Simulation summary

a-InGaZnO$_{4}$, reaction Ga-O + CH3OH → Ga-OCH3 + H-O of one molecule with one Ga-O bond, at one 1.86 Å bond picked as typical, with the attacked Ga bonded to 5 O, and the leaving O to 2 Ga, 1 In and 1 Zn at angles of 91°, 100° and 158° to the bond, in the product | r²SCAN+rVV10 (remark: a learned potential made the glass; other bonds change too; the attacked bond doesn't fully break) | Bader charge of the attacked Ga 1.94 e | Bader charge of the leaving O -1.26 e | Bader charge of the molecule's O -1.23 e | Bader charge of the transferred H 0.60 e
a-Ga$_{2}$O$_{3}$, reaction Ga-O + NH3 → Ga-NH2 + H-O of one molecule with one Ga-O bond, at the transition state for one representative 1.88 Å Ga–O bond, attacked Ga coordinated by 4 O, leaving O by 3 Ga at 123° and 136° to that bond | r²SCAN+rVV10 (remark: a learned potential made the glass; other bonds change too; the attacked bond doesn't fully break) | Bader charge of the attacked Ga 1.95 e | Bader charge of the leaving O -1.31 e | Bader charge of the molecule's N -1.40 e | Bader charge of the transferred H 0.54 e